DFT results

compound  symmetry  theory  result  experiment
Y3Sc2Si3  P63/mcm  r²SCAN  calculated density 4.06 g/cm^3; decomposition energy (negative if stable) 3 meV/atom; cohesive energy of the solid 5.09 eV atom⁻¹; DOS(EF) 0.59 per eV per atom  -
Li5Sr4Ta7O24  R3  r²SCAN  calculated density 6.98 g/cm^3; decomposition energy (negative if stable) 58 meV/atom; cohesive energy of the solid 6.53 eV atom⁻¹  -
tetragonal Na2Sn5Zn  No. 122  r²SCAN  calculated density 5.10 g/cm^3; decomposition energy (negative if stable) 38 meV/atom; cohesive energy of the solid 2.62 eV atom⁻¹  -
SrTl4  I4/m  PBEsol  calculated density 10.28 g/cm^3; DOS(EF) 0.42 per eV per atom  -
MoP  P-6m2  r²SCAN  calculated density 7.31 g/cm^3; decomposition energy (negative if stable) -132 meV/atom; cohesive energy of the solid 5.22 eV atom⁻¹; DOS(EF) 0.37 per eV per atom  density 7.34 g/cm³
monoclinic C3Ti4  No. 12  r²SCAN  calculated density 4.65 g/cm^3; decomposition energy (negative if stable) 11 meV/atom; cohesive energy of the solid 6.88 eV atom⁻¹; DOS(EF) 0.37 per eV per atom  -
monoclinic SnClF (stannous chlorofluoride)  No. 11  r2SCAN+rVV10  calculated density 4.24 g/cm^3; decomposition energy (negative if stable) 20 meV/atom; cohesive energy of the solid 3.72 eV atom⁻¹  -
hexagonal AsLuPd  No. 189  r²SCAN  calculated density 10.73 g/cm^3; decomposition energy (negative if stable) 27 meV/atom; cohesive energy of the solid 5.00 eV atom⁻¹; DOS(EF) 0.11 per eV per atom  -
trigonal Be2H3Th  No. 164  r²SCAN  calculated density 7.12 g/cm^3; cohesive energy of the solid 3.58 eV atom⁻¹; DOS(EF) 0.29 per eV per atom  -
rhombohedral Cu3K2P2Rb  No. 166  r²SCAN  calculated density 3.65 g/cm^3; decomposition energy (negative if stable) -15 meV/atom; cohesive energy of the solid 3.03 eV atom⁻¹  -
AlOs(CN)5  Imm2  r2SCAN+rVV10  calculated density 2.53 g/cm^3; decomposition energy (negative if stable) 210 meV/atom; cohesive energy of the solid 6.32 eV atom⁻¹  -
tetragonal IPb2PdTl  No. 123  r2SCAN+rVV10  calculated density 9.01 g/cm^3; decomposition energy (negative if stable) 284 meV/atom; cohesive energy of the solid 3.03 eV atom⁻¹; DOS(EF) 0.62 per eV per atom  -
URe2B2C  Immm  r²SCAN  calculated density 14.19 g/cm^3; decomposition energy (negative if stable) 135 meV/atom; cohesive energy of the solid 7.02 eV atom⁻¹; DOS(EF) 0.38 per eV per atom  -
NiZrTiN2  I4mm  r²SCAN  calculated density 6.74 g/cm^3; decomposition energy (negative if stable) 96 meV/atom; cohesive energy of the solid 6.38 eV atom⁻¹; DOS(EF) 0.48 per eV per atom  -
tetragonal As2MgNi2  No. 139  r²SCAN  calculated density 6.30 g/cm^3; cohesive energy of the solid 3.65 eV atom⁻¹; DOS(EF) 0.43 per eV per atom  -
NiAs-type PtBi  P63/mmc  vdW-DF-cx  calculated density 14.73 g/cm^3; decomposition energy (negative if stable) -57 meV/atom; DOS(EF) 0.47 per eV per atom  -
trigonal Br6Cs2Th  No. 164  r2SCAN+rVV10  calculated density 4.79 g/cm^3; decomposition energy (negative if stable) -74 meV/atom; cohesive energy of the solid 3.95 eV atom⁻¹  -
cubic B3Ca4LiN6  No. 229  r2SCAN+rVV10  calculated density 2.68 g/cm^3; decomposition energy (negative if stable) -47 meV/atom; cohesive energy of the solid 5.54 eV atom⁻¹  density 2.626 g/cm³ (cubic, X-ray density)
rhombohedral Ba2BiO6Sb  No. 148  r²SCAN  calculated density 7.41 g/cm^3; decomposition energy (negative if stable) -50 meV/atom; cohesive energy of the solid 4.83 eV atom⁻¹  -
tetragonal AlTe2Tl  No. 140  r2SCAN+rVV10  calculated density 6.52 g/cm^3; decomposition energy (negative if stable) -100 meV/atom; cohesive energy of the solid 3.33 eV atom⁻¹  -
hexagonal BBeZr  No. 187  r2SCAN+rVV10  calculated density 5.26 g/cm^3; decomposition energy (negative if stable) 20 meV/atom; cohesive energy of the solid 6.03 eV atom⁻¹; DOS(EF) 0.35 per eV per atom  -
monoclinic LiPS4  No. 12  r²SCAN  calculated density 1.86 g/cm^3; decomposition energy (negative if stable) 26 meV/atom; cohesive energy of the solid 3.35 eV atom⁻¹  -
triclinic Ca7F12  No. 2  r2SCAN+rVV10  calculated density 3.00 g/cm^3; decomposition energy (negative if stable) 49 meV/atom; cohesive energy of the solid 5.39 eV atom⁻¹  -
Hf2NiBeSi2  P-6m2  r²SCAN  calculated density 9.05 g/cm^3; decomposition energy (negative if stable) 103 meV/atom; cohesive energy of the solid 5.78 eV atom⁻¹; DOS(EF) 0.58 per eV per atom  -
cubic PdSb2 (palladium diantimonide)  No. 205  r²SCAN  calculated density 8.37 g/cm^3; decomposition energy (negative if stable) -41 meV/atom; cohesive energy of the solid 3.41 eV atom⁻¹; DOS(EF) 0.29 per eV per atom  density 8.625 g/cm³ (pyrite, 298 K)
monoclinic SrNb2O6 (strontium metaniobate)  No. 12  r²SCAN  calculated density 4.63 g/cm^3; decomposition energy (negative if stable) 23 meV/atom; cohesive energy of the solid 6.63 eV atom⁻¹  SrNb2O6 (P21/c): density 5.174 g/cm³ (from XRD lattice parameters)
Mg9Se8I2  R-3m  r2SCAN+rVV10  calculated density 4.34 g/cm^3; decomposition energy (negative if stable) 11 meV/atom; cohesive energy of the solid 3.57 eV atom⁻¹  -
monoclinic AgPO3 (silver(I) metaphosphate)  No. 14  r2SCAN+rVV10  calculated density 4.82 g/cm^3; decomposition energy (negative if stable) 31 meV/atom; cohesive energy of the solid 4.76 eV atom⁻¹  -
Ru2NbAl  Fm-3m  r²SCAN  calculated density 9.18 g/cm^3; decomposition energy (negative if stable) -185 meV/atom; cohesive energy of the solid 6.40 eV atom⁻¹; DOS(EF) 0.04 per eV per atom  -
tetragonal BaIr2Si  No. 99  r²SCAN  calculated density 10.02 g/cm^3; cohesive energy of the solid 5.52 eV atom⁻¹; DOS(EF) 0.81 per eV per atom  -
monoclinic PPaS  No. 14  r2SCAN+rVV10  calculated density 6.83 g/cm^3; decomposition energy (negative if stable) 134 meV/atom; cohesive energy of the solid 5.91 eV atom⁻¹  -
cubic AgCl6Cs2Y  No. 225  r2SCAN+rVV10  calculated density 3.74 g/cm^3; decomposition energy (negative if stable) -17 meV/atom; cohesive energy of the solid 3.93 eV atom⁻¹  -